Computed values

| compound | symmetry | system | method | workfunction [eV] |
|---|---|---|---|---|
| Ru4ZnP2 | Pnma | (301) face | RPBE | 4.44 |
| YHg8Cd7O16 | C2/m | (120) face | r²SCAN | 3.61 |
| MgPtIn | Pnma | (112) surface | r²SCAN+rVV10 | 4.09 |
| Hf4Rh5Ir | C2/m | (310) surface | r²SCAN | 4.22 |
| Ta3Si4 | I4/mmm | (110) face | r²SCAN | 4.18 |
| Hf6CN | P-31c | (0001) surface | r²SCAN | 4.46 |
| FeGa2O4 | Imma | (110) face | r²SCAN | 4.54 |
| FePd5 | Cmmm | (010) face | r²SCAN | 4.80 |